r2SCAN+rVV10 gives non-polar orthorhombic (Pbcn) HfO2 with Zr on 25% of the cation sites, with the dopants filling adjacent cation planes in turn, normal to the polar phase's a axis (relaxed lattice, Hf24Zr8O64 simulation cell) an effective coordination of Zr atoms of 5.8, a mean bond length at Zr sites of 2.093 angstrom, an effective coordination of Hf atoms of 5.9, a mean bond length at Hf sites of 2.082 angstrom, an effective coordination of O atoms of 2.9 and a mean bond length at O sites of 2.085 angstrom.
transition-state theory on rev-vdW-DF2//r2SCAN+rVV10 predicts that MoCl5 adsorbed on a full inhibitor layer of (dimethylamino)trimethylsilane (bound by SiMe3(NMe2) → SiC5H14N* + ½ H2; 2.0 per nm²), less one molecule per cell, on bare Mo(110) (1.54 nm² cell) (remark: not checked against measurements; with estimated vibrations) has an Arrhenius activation energy for molecular desorption (400 °C) of 6.61 eV, a base-10 logarithm of the rate constant for desorption of the intact molecule in s⁻¹ at 250 °C of -45.7, a base-10 logarithm of the rate constant for desorption of the intact molecule in s⁻¹ at 400 °C of -31.4 and a base-10 logarithm of the rate constant for desorption of the intact molecule in s⁻¹ at 550 °C of -22.4.
harmonic transition-state theory on rev-vdW-DF2 predicts that the reaction Al(N(CH3)2)(C2H5)* → Al(N(CH3)2)* + C2H5* on Al-terminated γ-TiAl(110) (remark: this method missed its lab check on barriers) has a log10 k_fwd (s⁻¹) at 200 °C of 4.8, a log10 k_fwd (s⁻¹) at 300 °C of 6.4, a log10 k_fwd (s⁻¹) at 400 °C of 7.5 and a log10 of the backward rate constant in site⁻¹ s⁻¹ at 300 °C and unit coverages of 13.0.
r2SCAN+rVV10 gives MoCl5 adsorbed on a full inhibitor layer of trichloro(propyl)silane (bound by Si(nPr)Cl3 + H* → SiC3H7Cl2* + HCl; 2.6 per nm²) on amorphous Si3N4 with 4.3 NH2 and 4.3 NH per nm² (1.16 nm² cell) (remark: not checked against measurements; one patch of a glass that a learned potential made; the slab has a lower form) an E_ads of the molecule (negative = bound) of -0.76 eV.